DFT results

| crystal | space group | functional | remark | energy of mixing from Cu2FeSnS4 and Cu2CrSnS4 in the P-42m structure [meV/atom] |
|---|---|---|---|---|
| Cu4CrFeSn2S8 | I-4m2 | N12 | doubtful: it includes the strain energy of another functional's geometry | -3.339 |